Within r2SCAN+rVV10, InTeSe (P21/c) is found to have a single-crystal elastic constant C44 of 18.8 GPa, a single-crystal elastic constant C55 of 7.5 GPa, a single-crystal elastic constant C66 of 20.7 GPa, a single-crystal elastic constant C15 of 1.7 GPa, a single-crystal elastic constant C25 of 2.0 GPa and a single-crystal elastic constant C35 of -5.3 GPa.
Li16Nb2ON8 (#148) was studied in r2SCAN+SOC, where its bandgap (r2SCAN, SOC included) equals 3.96 eV.
Within r²SCAN, the 99Ru Mössbauer spectrum of LaRu2Ga5 (Immm) is found to have an isomer shift at Ru nuclei with respect to a metallic Ru absorber of -0.32 mm/s, a Ru Mössbauer quadrupole coupling constant e²qQ of -0.40 mm/s, an EFG Vzz (Ru) of -5.18 ×10²¹ V/m² and an EFG asymmetry parameter η at the Ru site of 0.11.
Zr12InAl3 (P4/mmm) was studied in r²SCAN, where its EFG Vzz (In) equals 1.46 ×10²¹ V/m², its EFG asymmetry parameter η at the In site equals 0.00, its In quadrupolar coupling constant CQ (absolute value) equals 27.2 MHz and its frequency of the uppermost In NQR line equals 4.53 MHz.